HSE12s predicts that a (001)-oriented surface of anticotunnite Li₂O (8.7 Å film) has a calculated E_g of 3.98 eV. Experimentally, bulk Li2O (Fm-3m) has a band gap of 8.0 eV (single crystal).

PBEsol predicts that neutral antisite germanium on the calcium sublattice (Ge(Ca)) in Ca₂Cu₄ZnGe₃ (No. 115) (30-atom cell) has a mean density of states in a window of roughly ±0.4 eV centred on E_F of 0.395 states/eV per atom.

PBEsol predicts that the (010) surface of VNiSi (Pnma) (3.5 Å film) has a work function Φ of 4.64 eV.

r²SCAN predicts that Ti₃Fe₅RuSi₃ (No. 44) has a hole eff. mass (directional harmonic avg.) of 0.433 m_e, a Hill-averaged shear modulus G_H of 162.8 GPa, a Young's modulus (Voigt–Reuss–Hill average) of 401.8 GPa, a mixing energy relative to TiFe₂Si and TiRu₂Si in the Fm-3m structure of 21.68 meV atom⁻¹, a Poisson's ratio from the Hill-averaged bulk and shear moduli of 0.234 and a v_L (polycrystal) of 8.046 km s⁻¹.

PBEsol predicts that a (110)-oriented surface of Mg₄Rh₅Ge (No. 123) (6.5 Å film) has a work function Φ of 4.45 eV.

PBEsol predicts that a zinc substitutional on gallium (Zn(Ga)) in Fe₄GaAl₅ (No. 123) (1 in 4) (remark: doubtful) has a total spin magnetic moment of the cell of 6.101 Bohr magnetons.

PBEsol gives PtPdV₆Si₂Ge₂ (No. 6) a mean density of states in a window of roughly ±0.4 eV centred on E_F of 0.783 states/eV per atom and a mixing energy relative to PtPdV₆Si₄ and PtPdV₆Ge₄ in the Pm structure of -1.580 meV atom⁻¹.

optB88-vdW gives neutral antisite silicon on the zirconium sublattice (Si(Zr)) in ZrRu₂Si₂ (No. 139) (25-atom cell, from the pure elements) (remark: doubtful: it includes the strain energy of another functional's geometry) a formation energy of 3.80 eV.

rev-vdW-DF2 predicts that an antimony substitutional on phosphorus (Sb(P)) in In₂Ga₂PAs₃ (No. 6) (1 in 4) has a calculated electronic gap between occupied and empty levels of 0.049 eV.

HSE06 gives the (001) surface of YZr5In6 (Immm) (20.0 Å film) a calculated E_g of 0.00 eV.

r2SCAN+rVV10 gives a (110)-oriented surface of MgTi₂Mo (No. 123) (6.8 Å film) a mean density of states in a window of roughly ±0.2 eV centred on E_F of 1.338 states/eV per atom.

r²SCAN gives a (010)-oriented surface of CuSnBiTe₃ (No. 11) (8.5 Å film) a calculated E_g of 0.91 eV.